LDA predicts that Ti3InGa2 (space group P4/mmm) has an E_f of -0.45 eV atom⁻¹.
r²SCAN+rVV10 gives Fe1 Ni1 S2 (space group P-4m2) (remark: doubtful) an E_f of -0.53 eV atom⁻¹.
MACE-MPA-0 (machine-learned potential) gives CuAl2-type Ta2Ni an E_f of -0.23 eV atom⁻¹.
PBEsol gives Fr2CuAgTiS4 (space group C222) (+2% uniaxial strain along [010]) a calculated band gap of 1.45 eV.